Compound & Space group & Theory & Electron mass (at 2° from c) [m_e] & Electron mass (along b) [m_e] & Electron mass (at 2° from the normal to the bc plane) [m_e] \\
\hline
NaTiO(AsO₄) & No. 14 & r²SCAN & 1.4 & 1.5 & 2.6 \\